Computed values

MoP (P-6m2), free-standing 0.8 nm thick (0001) film, 5 atomic layers, both faces Mo-terminated, with 5.5 N atoms/nm² adsorbed in an ordered layer on the top face, 300 K, current along [11-20] / r2SCAN meta-GGA (remark: not checked against measurements) / width-normalised Sharvin conductance GSh/W 3.54 G₀/nm / ballistic conductance normalised to cross-sectional area 0.345 ×10¹⁵ S/m² / conductance per unit cross section relative to bulk in the ballistic limit 0.575 / (σ/τ)/(σ/τ)_bulk at equal constant τ 0.197
copper (No. 225), unsupported 4.95-nm-thick nanosheet with (111) faces, made, conduction along [1-21] at 300 K, 24 atomic planes thick / PBEsol on rescaled r²SCAN geometries (remark: not checked against measurements) / width-normalised Sharvin conductance GSh/W 69.0 G₀/nm / ballistic conductance normalised to cross-sectional area 1.08 ×10¹⁵ S/m² / conductance per unit cross section relative to bulk in the ballistic limit 0.953 / (σ/τ)/(σ/τ)_bulk at equal constant τ 0.929
nickel monoaluminide (No. 221), unsupported 3.04-nm-thick nanosheet with (110) faces, made, conduction along [001] at 300 K, 15 atomic planes thick / PBEsol on rescaled r²SCAN geometries (remark: not checked against measurements) / width-normalised Sharvin conductance GSh/W 37.5 G₀/nm / ballistic conductance normalised to cross-sectional area 0.957 ×10¹⁵ S/m² / conductance per unit cross section relative to bulk in the ballistic limit 0.962 / (σ/τ)/(σ/τ)_bulk at equal constant τ 0.850
ruthenium (No. 194), unsupported 0.7-nm-thick nanosheet with (10-10) faces, made, atomic layers: 6, termination: Ru on both faces, cut 0.78 Å above the adjacent layer, top-face adsorbate: ordered O, 8.7 at./nm², temperature: 300 K, transport direction: [1-210] / RPBE on rescaled r²SCAN geometries (remark: not checked against measurements; functionals differ widely on its moments) / width-normalised ballistic conductance for a chemical potential shift of -0.2 eV 11.1 G₀/nm / width-normalised ballistic conductance for a chemical potential shift of -0.1 eV 11.6 G₀/nm / width-normalised ballistic conductance for a chemical potential shift of +0.1 eV 13.1 G₀/nm / width-normalised ballistic conductance for a chemical potential shift of +0.2 eV 12.3 G₀/nm
CoSi2 (Fm-3m), free-standing 1.23 nm thick (111) film, 12 atomic layers, both faces Si-terminated and cut 0.77 Å above the next Co layer, with 8.2 F atoms/nm² adsorbed in an ordered layer on the top face, 300 K, current along [10-1] / r2SCAN meta-GGA (remark: not checked against measurements) / width-normalised Sharvin conductance GSh/W 11.0 G₀/nm / ballistic conductance normalised to cross-sectional area 0.696 ×10¹⁵ S/m² / conductance per unit cross section relative to bulk in the ballistic limit 0.871 / (σ/τ)/(σ/τ)_bulk at equal constant τ 0.695 / ballistic conductance relative to the clean film along the same crystal direction 0.813
Ir (Fm-3m), free-standing 3.11 nm thick (111) film, 14 atomic layers, with 7.8 O atoms/nm² adsorbed in an ordered layer on the top face, 300 K, current along [10-1] / r2SCAN meta-GGA (remark: not checked against measurements) / width-normalised Sharvin conductance GSh/W 57.1 G₀/nm / ballistic conductance normalised to cross-sectional area 1.42 ×10¹⁵ S/m² / conductance per unit cross section relative to bulk in the ballistic limit 0.708 / (σ/τ)/(σ/τ)_bulk at equal constant τ 0.521 / ballistic conductance relative to the clean film along the same crystal direction 0.809